DFT results

formula, symmetry, system, theory, remark, surface energy per unit area [J/m²]
orthorhombic Y₂CuGe₃(102), #69, -, r2SCAN+rVV10, -, 1.16
orthorhombic Tb₂Co₃Ge₅(121), #72, -, DFT (r2SCAN), -, 1.38
half-Heusler MnPtSn(331), #216, -, DFT (r2SCAN), -, 1.18
monoclinic Rb₂Cd₂Si₂O₇(110), #15, -, r2SCAN+rVV10, -, 0.69
triclinic KSbSe₂(011), #2, -, r2SCAN+rVV10, -, 0.27
La2CoGaO6, R-3, "(11-20) surface, no spin", r2SCAN+U, -, 1.40
orthorhombic Ho₃Pd₃Ga₈(011), #71, -, DFT (r2SCAN), -, 1.35
triclinic ZnSnF₄(11̄0), #2, -, DFT (r2SCAN), -, 0.31
RbTbZnTe3, Cmcm, (041) surface, r2SCAN+rVV10, -, 0.40
hexagonal Y₃CuAl₃Si₂(112̄0), #189, -, DFT (r2SCAN), -, 1.32
cubic Ga₄Bi₃As(100), #215, -, r2SCAN+rVV10, -, 0.64
Tb5Tl3, I4/mcm, (111) surface, DFT (r2SCAN), -, 1.07
tetragonal TiCuGa₂(101), #123, -, DFT (r2SCAN), -, 1.76
triclinic Ag₃ZnIn(112), #2, -, DFT (r2SCAN), -, 0.79
Mg2HgZnS4, I-42m, (001) surface, r2SCAN+rVV10, -, 0.80
monoclinic Ni₃PdSi₄(011), #11, non-spin-polarized, DFT (r2SCAN), -, 1.71
monoclinic Ta₆Nb₅(511̄), #12, -, r2SCAN+rVV10, -, 2.71
trigonal potassium nickel(IV) periodate(101̄1), #149, non-spin-polarized, r2SCAN+U, may be polar, 0.71
orthorhombic CuMnHfS₄(010), #74, -, DFT (r2SCAN), -, 0.60
tetragonal RbIF₄(102), #140, -, r2SCAN+rVV10, -, 0.28
monoclinic Ag₂InGaTe₂Se₂(110), #5, -, r2SCAN+rVV10, -, 0.39
tetragonal BaCu₂O₂(110), #141, -, DFT (r2SCAN), -, 0.80
orthorhombic Ca₃AgSn₃(001), #44, -, DFT (r2SCAN), -, 0.47
rhombohedral CsBaBr₃(022̄1), #161, -, r2SCAN+rVV10, -, 0.29
NaAlSi2N4, I-4, (100) surface, DFT (r2SCAN), -, 2.34
orthorhombic Ba₂Ga₃Sn(013), #25, -, DFT (r2SCAN), -, 0.70
LaF3, P63/mmc, (0001) surface, DFT (r2SCAN), -, 0.61
cubic dysprosium orthoferrite(210), #221, -, r2SCAN+U, perhaps lowered by a distortion, 0.36
Y3C5, P4/mmm, (211) surface, DFT (r2SCAN), -, 1.19
GdPt2Si2, P4/nmm, (101) surface, r2SCAN+rVV10, -, 1.74
perovskite lutetium nickelate(111), #62, -, DFT (r2SCAN), -, 1.52
rhombohedral ScGaO₃(011̄5), #148, -, DFT (r2SCAN), -, 1.39